Q: What does GGA-PBE give for Co3Pd2Ni2 (R3m, rhombohedral) (under biaxial strain of -0.8% in the (0001) plane)?
A: The average volume per atom is 12 Å^3/atom.

Task: estimate the GGA-PBE result for TiSiC2 (P3m1, trigonal).
Answer: elastic stiffness c33 326.8 GPa, elastic stiffness c44 45.57 GPa, isotropic Poisson ratio (VRH) 0.313, polycrystalline longitudinal sound velocity 9.000 km/s, polycrystalline transverse sound velocity 4.697 km/s and Debye temperature (elastic) 686.6 K

Q: What does GGA-PBEsol give for anhydrous magnesium chloride (Pnnm, orthorhombic)?
A: The lowest zone-center optical phonon frequency (negative if imaginary) is 57.32 cm-1, the average high-frequency dielectric constant is 3.122 and the static refractive index n(0) averaged over directions is 1.767.
Experimentally, MgCl2 (R-3m) has a refractive index of 1.675 (at 589 nm).

Task: estimate the r²SCAN result for MoReSe4 (P-6m2, hexagonal).
Answer: magnetization M 0.2 μB per atom

Task: estimate the SCAN result for TaWMo (I4mm, tetragonal).
Answer: theoretical energy gap 0.0 eV

Task: estimate the r²SCAN result for cubic SrVO3 (Pm-3m) (spins ferromagnetic) (remark: doubtful).
Answer: formation enthalpy -3.1 eV/atom

Q: What does EAM (force field) give for Fe5Co3 (Im-3m, cubic)?
A: The average volume per atom is 11 Å^3/atom.

Task: estimate the HSE06@PBE result for Li4AgF5 (C2/m, monoclinic).
Answer: theoretical minimum direct energy gap 4.879 eV